Calculated properties

compound & space group & functional & Mn 3d orbital occupancy per atom & occupied Mn 3d band centre relative to E_F [eV] & Pd 4d orbital occupancy per atom & occupied Pd 4d band centre relative to E_F [eV] & In 5s orbital occupancy per atom & occupied In 5s band centre relative to E_F [eV] \\
\hline
In2Pd9Mn & P4/mmm & DFT (r2SCAN) & 5.4 & -2.93 & 9.4 & -2.56 & 1.1 & -6.01 \\